PBE gives CdSnO2 (R3m) a density of states within about 0.2 eV of the Fermi energy of 0.147 states/eV per atom.

SCAN predicts that GeO<sub>4</sub>Sn<sub>2</sub>Zn (Cm, no. 8) (external pressure of 2 GPa) has an electron effective mass of 1.49 m_0.

vdW-DF2 gives PbSSeZn (P3m1, no. 156) (remark: doubtful: the gap is so narrow that the bands may be inverted) an electron effective mass of 0.12 m_0.

r2SCAN gives Ge<sub>3</sub>LaRh (I4mm, no. 107) (fixed LaRhSi<sub>3</sub> cell) a density of states within about 0.2 eV of the Fermi energy of 0.291 states/eV per atom.

PBE predicts that Pt4Na7Sb (R3m) (on the lattice of Pt4Bi7Sb) has a density of states within about 0.4 eV of the Fermi energy of 0.328 states/eV per atom.

PBEsol predicts that Ga3Al2N5 (R3m) (-0.75% biaxial strain in the (0001) plane) has an average volume per atom of 10.9 Å^3/atom.

SevenNet-l3i5 (machine-learned potential) gives HfPtSi (F-43m, no. 216) a compression modulus of 148 GPa.

SCAN predicts that BaFe2TiO6 (R3) (remark: doubtful: it includes the strain energy of another functional's geometry) has a formation energy per atom of -2.46 eV per atom.

PBE gives CdMg<sub>2</sub>S<sub>4</sub>Zn (I-42m, no. 121) (ε<sub>biax</sub> = +2.4% in the (001) plane, all other strains zero) a lowest zone-centre optic mode frequency (negative when imaginary) of 75.93 cm^-1, an average electronic part of the relative permittivity of 4.957, a mean long-wavelength refractive index of 2.227 and an optical birefringence (extraordinary minus ordinary) of -0.047.

PBE predicts that Al<sub>2</sub>Fe<sub>15</sub>Y<sub>2</sub> (R-3m, no. 166) has a highest spin moment of any atom of 2.180 μ_B.

optB88-vdW predicts that GeS<sub>2</sub>Se<sub>2</sub>Sn (P3m1, no. 156) has a formation energy per atom of -0.26 eV per atom.

rev-vdW-DF2 gives InPd<sub>2</sub>Sr<sub>2</sub> (C2/c, no. 15) a calculated E<sub>g</sub> of 0.00 eV.